Computed values

Calculations on TaNb8 (I4/mmm) with HSE06 yield a calculated electronic band gap of 0.0 eV. With r2SCAN, we obtain for BePbSb2 (I-42d) a formation energy per atom of 0.1 eV atom⁻¹. Calculations on the (001) face of Zn6Ni5Mn (Immm) (11.3 Å film) with PBEsol yield a magnetic moment of 0.3 μ_B/atom. With HSE06, we obtain for Ni4Zr3Ge2Si2 (Immm) a calculated electronic band gap of 0.0 eV. Calculations on RhCa3Sr (P-1) with MACE-MPA-0 (machine-learned potential) yield a formation energy per atom of -0.2 eV atom⁻¹. With PET-OMat-S (machine-learned potential), we obtain for the (100) face of NiCuLaGe2 (I-4m2) (6.3 Å film) a surface energy per unit area of 1.2 J m⁻². Calculations on As-site Bi (4-fold site) in Pd4La2As3Te (P-4m2) (8.33% Bi) with HSE06 yield an average DOS within approximately ±0.4 eV of the Fermi level of 0.364 states/eV per atom. Calculations on VMo2 (Cmcm) with PET-MAD-S 1.6 (machine-learned potential) yield a min. optical phonon freq. at Γ (imag. as negative) of 143.8 cm⁻¹. Calculations on La3Te2S (P-3m1) with SevenNet-0 (machine-learned potential) (remark: without LO-TO splitting) yield a highest phonon wavenumber at q = 0 (without LO–TO splitting) of 206 cm⁻¹. With PBEsol, we obtain for a thin (10-10)-oriented layer of SnCo3Ta2 (about 13 Å thick (on the ordered crystal's own axes), with Fe for the outermost Co) (remark: doubtful) a magnetic moment of 0.1 μ_B/atom. Calculations on Ba2SrGa (P4/mmm) with PET-OMAD-S (machine-learned potential) yield an average volume per atom of 43 A^3/atom. With vdW-DF2, we obtain for a neutral Zn vacancy (site 2 of 2) in Zn3Sc2Si (Fmmm) (36-atom cell, from the pure elements) (remark: doubtful: it includes the strain energy of another functional's geometry) a formation energy of 0.5 eV.